Relaxed structures from a DFT study of interstitial H near the interface of amorphous Al2O3 on β-Ga2O3(-201)

They can include metastable forms and reference structures, such as a clean host or a free molecule. Learned potentials proposed many of the starting structures, and made any amorphous part.

A periodic cell (Al48Ga60HO162, net moment 1 μB), relaxed in r2SCAN:
271
Lattice="10.5862 0 0 0.3246 10.5813 0 0 0 25.3893" pbc="T T T"
Al 0.465 9.942 0.025
Ga 5.973 8.686 0.12
Ga 3.681 6.663 0.211
Ga 9.882 2.262 0.341
Ga 7.833 0.148 0.415
Ga 1.693 4.241 0.442
O 3.383 4.861 0.815
O 5.45 6.947 0.779
O 7.605 9.083 1.038
O 0.987 2.676 1.083
O 0.403 5.522 1.067
O 4.77 9.956 1.099
O 9.594 0.475 1.177
O 3.886 1.915 1.232
O 6.212 4.021 1.154
O 8.39 6.131 1.156
O 6.658 1.434 1.264
O 2.611 7.698 1.275
O 10.489 8.501 1.307
O 1.853 10.434 1.306
O 8.818 3.385 1.411
Ga 6.46 5.883 2.007
Ga 4.344 3.765 2.077
Ga 2.086 1.604 2.222
Ga 1.042 7.19 2.239
Ga 8.696 8.028 2.181
Ga 3.215 9.28 2.158
Ga 5.076 0.792 2.411
Ga 7.276 2.897 2.477
Ga 9.381 4.952 2.477
Ga 10.845 10.114 2.625
O 4.945 5.311 3.121
O 7.13 7.354 3.145
O 2.771 3.213 3.158
O 3.326 0.389 3.293
O 5.511 2.526 3.329
O 9.895 6.722 3.255
O 7.67 4.628 3.364
O 2.074 6.039 3.422
O 4.289 8.195 3.409
O 1.491 8.837 3.404
O 0.64 1.075 3.484
O 9.261 9.452 3.463
O 6.455 10.264 3.527
O 8.325 1.775 3.62
O 10.527 3.938 3.567
Ga 3.788 6.5 3.945
Ga 5.995 8.528 3.99
Ga 10.024 2.269 4.131
Ga 1.667 4.365 4.062
Ga 7.799 0.106 4.167
Ga 3.189 0.533 5.146
Ga 9.744 6.9 5.127
Ga 5.365 2.666 5.177
Ga 7.559 4.767 5.21
Ga 1.37 8.971 5.244
O 4.889 0.983 5.745
O 9.26 5.222 5.735
O 0.839 7.297 5.749
O 7.052 3.085 5.801
O 3.058 9.447 5.755
O 2.057 1.731 5.949
O 4.217 3.86 5.932
O 1.486 4.507 5.931
O 6.408 5.976 5.928
O 3.659 6.626 5.86
O 5.864 8.706 5.884
O 7.652 0.303 6.026
O 9.884 2.398 5.987
O 8.6 8.081 5.957
O 10.777 10.185 5.99
Ga 2.66 3.275 6.949
Ga 4.843 5.414 6.915
Ga 4.076 8.352 6.945
Ga 6.223 10.395 6.88
Ga 0.522 1.141 6.984
Ga 8.182 2.053 6.96
Ga 10.298 4.17 6.99
Ga 1.894 6.248 6.956
Ga 7.06 7.478 6.961
Ga 9.235 9.595 7.011
O 9.284 0.792 8.026
O 0.913 2.908 7.99
O 8.735 3.578 8.01
O 3.113 5.033 7.986
O 0.361 5.667 8.021
O 5.287 7.144 7.969
O 2.529 7.781 7.973
O 7.456 9.269 8.008
O 4.719 9.899 7.968
O 6.484 1.502 8.123
O 1.541 0.072 8.224
O 3.689 2.204 8.188
O 5.899 4.374 8.192
O 8.094 6.437 8.225
O 10.273 8.534 8.237
Ga 3.244 0.507 8.764
Ga 5.256 2.819 8.841
Ga 7.593 4.77 8.815
Ga 9.791 6.854 8.812
Ga 1.388 8.966 8.79
H 6.741 1.062 8.951
Ga 5.177 7.255 9.838
Ga 9.249 0.901 9.898
Ga 0.808 3.061 9.851
Ga 2.972 5.183 9.856
Ga 7.391 9.315 9.889
O 0.348 1.368 10.422
O 2.513 3.484 10.405
O 4.678 5.588 10.436
O 6.872 7.659 10.44
O 9.075 9.797 10.436
O 5.917 0.024 10.57
O 3.152 0.655 10.628
O 8.04 2.099 10.618
O 10.225 4.246 10.632
O 4.026 8.457 10.614
O 1.275 9.104 10.649
O 5.293 2.798 10.682
O 7.476 4.888 10.683
O 1.829 6.363 10.67
O 9.675 6.993 10.678
Ga 1.379 0.284 11.647
Ga 4.67 10.001 11.61
Ga 6.499 1.546 11.689
Ga 3.536 2.431 11.686
Ga 8.68 3.658 11.655
Ga 5.703 4.551 11.735
Ga 0.27 5.771 11.694
Ga 7.909 6.626 11.734
Ga 2.475 7.889 11.668
Ga 10.11 8.734 11.694
O 10.728 10.295 12.646
O 4.758 1.177 12.714
O 2.004 1.817 12.658
O 6.941 3.295 12.744
O 4.139 3.969 12.694
O 6.338 6.074 12.728
O 8.542 8.176 12.682
O 2.899 9.622 12.674
O 7.542 0.449 12.847
O 9.725 2.584 12.83
O 9.13 5.414 12.784
O 0.7 7.542 12.8
O 5.707 8.93 12.817
O 1.313 4.688 12.856
O 3.478 6.86 12.95
Ga 9.239 0.906 13.366
Ga 0.831 3.012 13.399
Ga 7.386 9.357 13.431
Ga 2.975 5.17 13.471
Ga 5.174 7.295 13.467
Al 2.804 9.741 14.445
Al 4.68 1.215 14.524
Al 6.899 3.386 14.546
Al 9.15 5.5 14.608
Al 0.574 7.649 14.614
O 4.465 10.156 14.942
O 6.308 1.764 15.002
O 8.556 3.878 15.081
O 0.2 5.979 15.123
O 1.308 0.257 15.151
O 9.096 0.993 15.198
O 0.748 2.929 15.227
O 5.677 4.536 15.214
O 2.178 8.244 15.167
O 2.892 5.064 15.279
O 8.023 6.685 15.321
O 5.346 7.387 15.314
O 7.275 9.499 15.267
O 3.537 2.316 15.358
O 9.997 8.764 15.406
Al 6.442 6.079 15.924
Al 1.867 1.727 16.016
Al 7.316 0.683 16.124
Al 4.073 3.904 16.102
Al 9.65 2.74 16.222
Al 5.572 9.062 16.173
Al 10.51 10.363 16.184
Al 8.469 8.302 16.435
Al 1.367 5.161 16.453
Al 2.351 8.317 16.974
O 5.653 0.139 17.065
O 0.118 1.385 17.131
O 7.979 2.265 17.071
O 10.482 4.184 17.192
O 8.732 10.209 17.243
O 1.513 6.789 17.349
O 6.756 8.086 17.343
O 3.959 9.058 17.263
O 2.651 4.168 17.434
O 6.936 5.253 17.398
O 1.05 9.467 17.458
O 2.616 1.046 17.552
O 5.099 3.517 17.668
O 9.318 7.195 17.707
Al 4.102 0.15 17.922
Al 6.979 3.408 18.097
Al 1.088 0.437 18.293
Al 8.216 5.946 18.367
Al 3.814 4.114 18.727
Al 0.334 7.423 18.694
Al 7.799 0.541 18.824
Al 10.222 4.106 18.924
O 8.468 4.257 18.991
Al 6.631 8.273 19.117
O 6.629 1.915 19.172
O 10.71 5.747 19.559
O 2.108 7.908 19.623
O 4.373 0.444 19.67
O 4.177 5.562 19.66
O 7.486 6.808 19.724
O 4.927 8.34 19.713
O 7.548 9.635 19.709
O 9.15 0.691 19.892
O 0.47 2.873 19.861
O 10.304 8.587 19.924
O 1.174 0.173 19.961
O 3.492 2.937 20.005
Al 3.612 7.176 20.115
Al 5.218 2.065 20.282
Al 1.944 3.068 20.825
Al 4.416 9.712 20.798
Al 10.533 1.275 20.906
Al 1.234 9.104 20.853
Al 9.06 9.606 20.869
O 5.819 3.72 20.969
Al 5.034 5.298 21.34
Al 0.332 5.822 21.308
Al 7.992 6.496 21.398
O 1.67 4.659 21.672
O 9.246 5.239 21.839
O 4.092 6.861 21.8
O 2.918 9.426 21.77
O 8.648 8.034 21.927
O 10.604 10.24 21.923
O 5.4 1.475 21.978
O 1.576 1.823 21.959
O 0.909 7.328 22
O 6.412 6.239 22.078
O 5.55 9.316 22.083
O 9.5 2.211 22.236
O 8.148 10.553 22.316
Al 6.164 0.069 22.746
Al 5.612 3.136 22.763
O 4.295 4.408 22.766
Al 5.487 7.642 22.827
Al 8.896 3.736 22.896
Al 9.263 0.648 23.215
Al 2.654 4.758 23.173
O 7.198 3.705 23.489
Al 3.105 9.411 23.56
Al 1.742 1.719 23.682
Al 0.981 7.371 23.734
Al 8.629 8.289 23.677
O 6.921 7.962 23.993
O 3.059 0.531 24.102
O 2.066 3.406 24.153
O 2.196 6.134 24.211
O 9.869 7.039 24.239
O 4.271 8.16 24.186
O 1.527 8.954 24.261
O 0.24 1.027 24.358
O 5.278 2.419 24.409
O 9.758 4.142 24.409
O 9.414 9.728 24.403
O 6.206 10.499 24.501
O 8.262 1.672 24.675
Al 4.495 0.972 25.143
Al 6.827 2.884 25.145
Al 9.587 5.655 25.295

A periodic cell (Al48Ga60HO162, charge -1), relaxed in r2SCAN:
271
Lattice="10.5862 0 0 0.3246 10.5813 0 0 0 25.3893" pbc="T T T"
Al 0.469 9.935 0.026
Ga 5.979 8.681 0.128
Ga 3.689 6.655 0.222
Ga 9.882 2.254 0.347
Ga 7.834 0.148 0.417
Ga 1.7 4.231 0.455
O 3.391 4.852 0.812
O 5.46 6.938 0.777
O 7.622 9.074 1.02
O 0.99 2.661 1.073
O 0.413 5.516 1.063
O 4.775 9.954 1.095
O 9.6 0.467 1.172
O 3.889 1.909 1.234
O 6.209 4.023 1.156
O 8.4 6.135 1.155
O 6.659 1.439 1.254
O 2.62 7.693 1.28
O 10.503 8.492 1.297
O 1.858 10.425 1.303
O 8.808 3.392 1.389
Ga 6.466 5.883 2.027
Ga 4.35 3.76 2.09
Ga 2.087 1.597 2.224
Ga 1.05 7.184 2.246
Ga 8.703 8.022 2.178
Ga 3.226 9.275 2.169
Ga 5.077 0.794 2.429
Ga 7.274 2.902 2.489
Ga 9.384 4.947 2.485
Ga 10.858 10.105 2.624
O 2.76 3.212 3.14
O 4.941 5.315 3.117
O 7.132 7.367 3.139
O 9.906 6.72 3.244
O 3.322 0.381 3.287
O 5.508 2.529 3.326
O 7.668 4.643 3.348
O 2.083 6.019 3.411
O 4.31 8.186 3.401
O 1.504 8.828 3.403
O 9.276 9.438 3.445
O 0.645 1.067 3.478
O 10.541 3.914 3.539
O 6.479 10.243 3.484
O 8.344 1.756 3.57
Ga 3.788 6.502 3.948
Ga 6.004 8.53 4.031
Ga 7.812 0.096 4.147
Ga 10.024 2.255 4.141
Ga 1.672 4.351 4.082
Ga 9.752 6.895 5.124
Ga 3.197 0.535 5.151
Ga 5.369 2.667 5.202
Ga 7.553 4.792 5.215
Ga 1.393 8.956 5.252
O 4.907 0.959 5.664
O 7.079 3.092 5.717
O 9.277 5.21 5.669
O 0.856 7.277 5.717
O 3.082 9.438 5.728
O 4.166 3.872 5.846
O 3.648 6.637 5.845
O 1.479 4.49 5.932
O 6.393 6.033 5.851
O 5.874 8.737 5.897
O 7.728 0.243 5.975
O 2.086 1.727 5.978
O 9.9 2.359 5.974
O 8.61 8.047 5.962
O 10.815 10.158 6
Ga 4.816 5.432 6.848
Ga 6.258 10.477 6.942
Ga 0.522 1.143 6.996
Ga 8.119 2.031 7.006
Ga 2.713 3.265 7.005
Ga 10.312 4.156 6.95
Ga 1.871 6.253 6.977
Ga 7.053 7.47 6.989
Ga 4.094 8.394 6.963
Ga 9.238 9.585 6.997
O 6.533 1.409 7.906
O 8.785 3.601 7.905
O 2.514 7.807 7.944
O 9.329 0.778 8.022
O 0.947 2.904 7.995
O 3.059 5.048 7.974
O 0.326 5.678 7.993
O 5.268 7.184 7.963
O 7.47 9.216 7.992
O 4.712 9.929 7.97
O 5.777 4.451 8.067
O 1.571 0.084 8.225
O 3.814 2.248 8.227
O 8.037 6.348 8.236
O 10.263 8.508 8.228
Ga 3.276 0.576 8.764
Ga 5.557 2.734 8.815
Ga 7.499 4.625 8.826
Ga 9.722 6.827 8.795
Ga 1.373 8.983 8.774
H 7.088 3.112 9.384
Ga 2.996 5.15 9.846
Ga 5.186 7.249 9.832
Ga 9.226 0.891 9.883
Ga 0.792 3.057 9.85
Ga 7.348 9.372 9.851
O 0.337 1.363 10.409
O 2.485 3.484 10.422
O 4.683 5.588 10.442
O 6.858 7.703 10.441
O 9.046 9.79 10.418
O 5.875 0.002 10.621
O 3.129 0.642 10.632
O 10.215 4.238 10.641
O 4.018 8.438 10.62
O 1.261 9.098 10.636
O 5.242 2.768 10.732
O 1.841 6.339 10.666
O 9.676 6.993 10.668
O 8.143 2.016 10.832
O 7.49 4.957 10.753
Ga 1.367 0.289 11.631
Ga 2.464 7.877 11.649
Ga 4.649 9.989 11.621
Ga 6.473 1.532 11.682
Ga 3.542 2.426 11.674
Ga 8.674 3.677 11.696
Ga 5.706 4.534 11.738
Ga 0.265 5.768 11.681
Ga 7.885 6.63 11.722
Ga 10.088 8.733 11.668
O 10.7 10.305 12.624
O 4.731 1.155 12.745
O 1.999 1.815 12.658
O 4.129 3.974 12.712
O 8.532 8.17 12.681
O 2.877 9.617 12.672
O 6.931 3.304 12.776
O 9.142 5.424 12.806
O 6.318 6.077 12.756
O 0.69 7.547 12.788
O 7.492 0.446 12.902
O 9.726 2.622 12.903
O 1.301 4.698 12.872
O 5.673 8.922 12.853
O 3.45 6.87 12.968
Ga 9.204 0.927 13.329
Ga 0.845 3.015 13.411
Ga 7.365 9.339 13.427
Ga 2.967 5.171 13.47
Ga 5.15 7.282 13.48
Al 2.796 9.738 14.437
Al 4.673 1.208 14.535
Al 6.885 3.387 14.56
Al 9.147 5.496 14.615
Al 0.567 7.644 14.595
O 6.294 1.769 15.037
O 4.448 10.154 14.97
O 8.539 3.882 15.118
O 0.196 5.982 15.136
O 1.301 0.251 15.156
O 9.091 0.991 15.189
O 0.76 2.934 15.246
O 5.666 4.534 15.237
O 2.168 8.242 15.165
O 2.884 5.061 15.285
O 8.019 6.68 15.337
O 5.33 7.378 15.334
O 7.265 9.483 15.274
O 3.533 2.311 15.375
O 9.994 8.757 15.4
Al 6.434 6.076 15.932
Al 1.867 1.72 16.021
Al 7.321 0.668 16.112
Al 4.067 3.903 16.106
Al 9.649 2.73 16.221
Al 5.566 9.053 16.179
Al 10.508 10.36 16.165
Al 8.466 8.297 16.429
Al 1.364 5.156 16.452
Al 2.347 8.31 16.965
O 5.654 0.122 17.083
O 0.114 1.374 17.133
O 7.987 2.238 17.104
O 10.481 4.18 17.2
O 8.735 10.196 17.236
O 3.952 9.045 17.279
O 2.651 4.171 17.445
O 6.929 5.249 17.409
O 1.518 6.783 17.359
O 6.755 8.076 17.351
O 1.042 9.452 17.46
O 2.61 1.034 17.56
O 5.098 3.51 17.681
O 9.318 7.194 17.712
Al 4.098 0.14 17.926
Al 6.978 3.404 18.103
Al 1.079 0.421 18.29
Al 8.212 5.948 18.368
Al 3.815 4.114 18.733
Al 0.334 7.426 18.691
Al 7.804 0.555 18.805
Al 10.22 4.109 18.928
O 8.467 4.26 19
Al 6.636 8.279 19.118
O 6.627 1.918 19.187
O 10.713 5.749 19.564
O 2.11 7.907 19.639
O 4.369 0.445 19.677
O 4.181 5.562 19.668
O 7.488 6.813 19.729
O 4.932 8.342 19.721
O 7.553 9.644 19.704
O 9.153 0.694 19.884
O 0.469 2.878 19.87
O 10.305 8.587 19.927
O 1.175 0.173 19.962
O 3.492 2.941 20.016
Al 3.616 7.177 20.118
Al 5.216 2.066 20.288
Al 1.944 3.07 20.831
Al 4.417 9.713 20.804
Al 10.533 1.277 20.903
Al 1.235 9.104 20.857
Al 9.059 9.613 20.863
O 5.82 3.721 20.981
Al 5.037 5.299 21.347
Al 0.334 5.824 21.311
Al 7.994 6.5 21.4
O 1.672 4.661 21.68
O 9.247 5.241 21.841
O 4.096 6.863 21.805
O 2.92 9.429 21.777
O 8.649 8.038 21.93
O 10.605 10.243 21.92
O 5.397 1.475 21.985
O 1.58 1.823 21.963
O 0.908 7.328 22.007
O 6.415 6.239 22.081
O 5.553 9.317 22.088
O 9.502 2.212 22.235
O 8.149 10.56 22.312
Al 6.168 0.071 22.749
Al 5.616 3.136 22.774
O 4.298 4.412 22.777
Al 5.491 7.643 22.832
Al 8.898 3.736 22.899
Al 9.267 0.647 23.216
Al 2.656 4.758 23.182
O 7.203 3.705 23.498
Al 3.112 9.41 23.566
Al 1.747 1.717 23.688
Al 0.986 7.369 23.741
Al 8.634 8.285 23.682
O 6.924 7.959 23.994
O 3.067 0.53 24.106
O 2.07 3.404 24.158
O 2.205 6.137 24.215
O 9.873 7.034 24.241
O 4.276 8.159 24.19
O 1.533 8.952 24.261
O 0.245 1.022 24.355
O 5.284 2.416 24.414
O 9.769 4.144 24.403
O 9.422 9.724 24.396
O 6.214 10.496 24.502
O 8.27 1.667 24.671
Al 4.505 0.967 25.154
Al 6.832 2.882 25.161
Al 9.594 5.649 25.3

A periodic cell (Al48Ga60HO162, charge -1), relaxed in r2SCAN:
271
Lattice="10.5862 0 0 0.3246 10.5813 0 0 0 25.3893" pbc="T T T"
Al 0.454 9.941 0.027
Ga 5.961 8.687 0.124
Ga 3.67 6.664 0.223
Ga 9.866 2.26 0.346
Ga 7.817 0.153 0.415
Ga 1.68 4.242 0.448
O 3.37 4.861 0.817
O 5.441 6.946 0.778
O 7.6 9.081 1.024
O 0.972 2.674 1.077
O 0.393 5.524 1.067
O 4.756 9.961 1.098
O 9.582 0.475 1.169
O 3.87 1.918 1.236
O 6.19 4.03 1.161
O 8.38 6.141 1.156
O 6.642 1.444 1.257
O 2.598 7.703 1.279
O 10.481 8.499 1.302
O 1.839 10.435 1.308
O 8.787 3.397 1.389
Ga 6.443 5.889 2.026
Ga 4.329 3.768 2.09
Ga 2.064 1.608 2.231
Ga 1.029 7.196 2.249
Ga 8.681 8.032 2.184
Ga 3.203 9.283 2.17
Ga 5.054 0.8 2.425
Ga 7.256 2.905 2.489
Ga 9.363 4.956 2.479
Ga 10.831 10.119 2.627
O 2.744 3.222 3.15
O 4.923 5.319 3.123
O 7.107 7.37 3.144
O 3.302 0.39 3.293
O 5.488 2.533 3.329
O 9.883 6.725 3.253
O 7.651 4.648 3.353
O 2.065 6.033 3.415
O 4.282 8.19 3.404
O 1.478 8.84 3.405
O 9.245 9.458 3.439
O 0.612 1.087 3.473
O 10.512 3.928 3.545
O 6.451 10.255 3.491
O 8.322 1.765 3.58
Ga 3.772 6.503 3.965
Ga 5.977 8.541 4.02
Ga 1.643 4.366 4.073
Ga 7.783 0.107 4.159
Ga 9.998 2.272 4.156
Ga 9.733 6.895 5.134
Ga 3.173 0.536 5.159
Ga 5.354 2.663 5.199
Ga 7.537 4.786 5.213
Ga 1.364 8.965 5.253
O 4.883 0.962 5.69
O 7.06 3.09 5.72
O 9.253 5.211 5.701
O 0.836 7.283 5.724
O 3.056 9.439 5.734
O 2.021 1.736 5.92
O 4.189 3.868 5.901
O 1.463 4.502 5.927
O 6.374 5.99 5.906
O 3.643 6.624 5.858
O 8.582 8.085 5.908
O 5.845 8.729 5.891
O 7.669 0.272 5.988
O 9.848 2.404 5.992
O 10.769 10.183 5.958
Ga 4.827 5.401 6.931
Ga 7.037 7.506 6.945
Ga 4.079 8.371 6.947
Ga 0.483 1.146 6.981
Ga 8.079 2.049 7.016
Ga 2.649 3.264 6.954
Ga 10.252 4.157 7.004
Ga 1.869 6.246 6.963
Ga 9.215 9.6 6.983
Ga 6.238 10.505 6.982
O 2.503 7.795 7.949
O 9.299 0.789 7.99
O 6.517 1.473 7.977
O 0.897 2.903 7.982
O 8.688 3.596 7.994
O 3.076 5.035 7.967
O 0.319 5.673 8.004
O 5.261 7.146 7.958
O 7.453 9.242 7.979
O 4.697 9.91 7.974
O 3.695 2.185 8.128
O 8.074 6.435 8.147
O 1.532 0.065 8.185
O 5.867 4.334 8.169
O 10.258 8.522 8.193
Ga 3.223 0.525 8.775
Ga 5.36 2.664 8.796
Ga 7.542 4.79 8.841
Ga 9.742 6.855 8.815
Ga 1.359 8.974 8.782
Ga 9.186 0.92 9.85
Ga 2.936 5.174 9.842
Ga 5.151 7.297 9.831
Ga 0.84 3.004 9.853
Ga 7.381 9.317 9.854
O 0.304 1.332 10.389
O 2.536 3.459 10.368
H 6.229 4.035 10.432
O 6.869 7.645 10.395
O 9.06 9.812 10.4
O 4.543 5.717 10.471
O 3.044 0.567 10.624
O 8.025 2.128 10.601
O 5.074 2.291 10.554
O 8.009 5.11 10.58
O 3.992 8.471 10.62
O 1.26 9.094 10.637
O 10.357 4.179 10.714
O 1.802 6.355 10.671
O 9.753 7.07 10.667
O 6.232 10.453 10.675
Ga 1.347 0.258 11.625
Ga 6.465 1.511 11.603
Ga 3.521 2.358 11.644
Ga 8.691 3.669 11.619
Ga 4.64 9.981 11.637
Ga 5.641 4.59 11.725
Ga 0.271 5.764 11.702
Ga 7.95 6.641 11.701
Ga 2.468 7.864 11.669
Ga 10.109 8.745 11.665
O 1.969 1.807 12.626
O 10.703 10.294 12.641
O 6.964 3.277 12.721
O 4.136 3.923 12.654
O 6.358 6.062 12.693
O 8.532 8.195 12.655
O 2.871 9.591 12.691
O 7.511 0.465 12.839
O 4.704 1.111 12.754
O 9.701 2.592 12.843
O 9.188 5.452 12.827
O 0.714 7.551 12.808
O 1.323 4.694 12.894
O 5.67 8.897 12.864
O 3.477 6.835 12.972
Ga 9.209 0.913 13.341
Ga 0.816 3.012 13.372
Ga 7.358 9.364 13.392
Ga 2.994 5.133 13.465
Ga 5.18 7.253 13.469
Al 2.806 9.713 14.448
Al 4.68 1.186 14.533
Al 6.91 3.36 14.502
Al 9.173 5.484 14.622
Al 0.587 7.633 14.605
O 6.307 1.752 15.016
O 4.456 10.133 14.983
O 8.553 3.864 15.104
O 1.307 0.227 15.16
O 9.093 0.978 15.189
O 0.745 2.9 15.213
O 5.688 4.507 15.2
O 0.218 5.972 15.155
O 2.186 8.22 15.183
O 7.276 9.485 15.249
O 2.914 5.04 15.281
O 8.035 6.665 15.335
O 5.355 7.351 15.323
O 3.539 2.294 15.367
O 10.006 8.744 15.402
Al 6.452 6.042 15.908
Al 1.867 1.707 16.004
Al 7.326 0.655 16.103
Al 4.084 3.881 16.098
Al 9.658 2.718 16.212
Al 5.579 9.038 16.167
Al 10.515 10.344 16.166
Al 8.474 8.289 16.419
Al 1.382 5.152 16.453
Al 2.361 8.298 16.978
O 5.667 0.118 17.078
O 0.121 1.363 17.128
O 7.994 2.221 17.107
O 10.495 4.163 17.19
O 8.743 10.184 17.229
O 6.767 8.081 17.344
O 3.968 9.031 17.285
O 2.654 4.157 17.441
O 6.931 5.24 17.4
O 1.533 6.771 17.373
O 2.618 1.024 17.549
O 1.05 9.438 17.468
O 5.102 3.508 17.67
O 9.323 7.187 17.709
Al 4.108 0.132 17.917
Al 6.984 3.398 18.092
Al 1.091 0.415 18.284
Al 8.21 5.947 18.36
Al 3.818 4.111 18.726
Al 0.335 7.427 18.687
Al 7.805 0.56 18.79
Al 10.225 4.108 18.917
O 8.471 4.259 18.989
Al 6.638 8.283 19.11
O 6.624 1.922 19.184
O 10.713 5.748 19.561
O 2.112 7.913 19.641
O 4.37 0.442 19.671
O 4.18 5.559 19.665
O 7.486 6.812 19.721
O 4.936 8.338 19.724
O 7.552 9.649 19.698
O 9.147 0.698 19.882
O 0.467 2.879 19.868
O 10.303 8.588 19.925
O 1.171 0.177 19.959
O 3.493 2.941 20.012
Al 3.617 7.176 20.114
Al 5.215 2.065 20.286
Al 1.943 3.071 20.826
Al 4.413 9.713 20.799
Al 10.528 1.282 20.897
Al 1.232 9.108 20.853
Al 9.054 9.618 20.855
O 5.817 3.721 20.984
Al 5.032 5.299 21.345
Al 0.329 5.824 21.306
Al 7.989 6.503 21.393
O 1.668 4.662 21.677
O 9.241 5.245 21.839
O 4.088 6.862 21.804
O 2.915 9.434 21.776
O 8.64 8.042 21.925
O 10.598 10.248 21.918
O 5.389 1.478 21.986
O 1.574 1.827 21.962
O 0.901 7.327 22.006
O 6.41 6.244 22.077
O 5.545 9.32 22.088
O 9.494 2.218 22.235
O 8.14 10.562 22.312
Al 6.159 0.073 22.749
Al 5.608 3.139 22.773
O 4.291 4.415 22.777
Al 5.482 7.646 22.828
Al 8.889 3.742 22.897
Al 9.258 0.651 23.212
Al 2.649 4.763 23.179
O 7.193 3.712 23.5
Al 3.1 9.416 23.564
Al 1.735 1.723 23.685
Al 0.974 7.374 23.738
Al 8.621 8.293 23.675
O 6.913 7.964 23.994
O 3.054 0.537 24.108
O 2.058 3.411 24.157
O 2.191 6.14 24.216
O 9.86 7.043 24.24
O 4.265 8.165 24.189
O 1.52 8.957 24.262
O 0.232 1.029 24.356
O 5.273 2.423 24.416
O 9.756 4.152 24.405
O 9.409 9.73 24.397
O 6.2 10.502 24.504
O 8.254 1.672 24.671
Al 4.49 0.975 25.153
Al 6.821 2.889 25.161
Al 9.577 5.659 25.298
